Computed values

Crystal; System; Theory; Remark; C_Q (e²qQ/h) of ¹⁷O [MHz]
amorphous InGaZnO4 of low density (5.53 g/cm³); "O atom (bonded to 1 In, 1 Ga and 2 Zn; 3.64 Å from the defect) at interstitial H (charge -1; as a hydroxyl; nearest metals Zn at 2.6 Å, In at 2.8 Å, Ga at 2.9 Å, Ga at 2.9 Å and In at 3.1 Å)"; LAK on r2SCAN geometries; "such values missed their lab check; a learned potential made the glass; it may ionize in a larger cell; metals trap two of the electrons, and in HSE06 such forms are almost never as stable as charge +1"; -3.18